First-principles data

Task: estimate the r2SCAN on HSE06 geometries result for a Sc_Hf-F_O pair in hafnia (HfO₂) [Pca2₁, orthorhombic] (charge +1, spin 1/2, on the O site with 3 Hf at a mean 2.10 Å, about C1 symmetry, nucleus: O with 4 Hf at 2.14 to 2.24 Å, 2.69 Å from the atom with the most spin) (remark: a lower, rearranged state exists; the electron may be partly the host's own).
Answer: ¹⁷O quadrupolar coupling constant CQ -1.79 MHz and Voronoi spin population of the atom 0.023 electrons

Task: estimate the r2SCAN on HSE06 geometries result for a Zn_Al-Si_Al pair in α-aluminum oxide (charge -1, spin 1/2, about C1 symmetry, nucleus: O with 3 Al at 1.80 to 1.92 Å, 2.32 Å from the atom with the most spin) (remark: this charge is never the stable one).
Answer: ¹⁷O quadrupolar coupling constant CQ 2.45 MHz and Voronoi spin population of the atom 0.080 electrons